First-principles data

Q: What does r2SCAN+rVV10 give for a slab model of the antipolar orthorhombic Pbca Hf0.5Zr0.5O2 (211) surface (free-standing, 5 cation layers) (indexed on a 10.0 × 5.2 × 5.1 Å cell, Hf and Zr in alternate planes, with 4 × (O replaced by NH) on each face per 90 Å² cell) (remark: not checked against measurements; sensitive to the arrangement of H; the k-mesh can miss a band edge)?
A: The ionisation energy (face with the higher vacuum level) is 5.82 eV, the ionisation energy (face with the lower vacuum level) is 5.78 eV, the electron affinity (face with the higher vacuum level) is 2.09 eV, the electron affinity (face with the lower vacuum level) is 2.05 eV and the theoretical band gap (counting any surface states) is 3.7 eV.